DFT results

HSE03 gives W₄InAlAg₂O₁₆ (space group P2) (remark: doubtful: it includes the strain energy of another functional's geometry) an AgInW₂O₈–AgAlW₂O₈ mixing energy (P2/c endmembers as reference) of 13.20 meV per atom.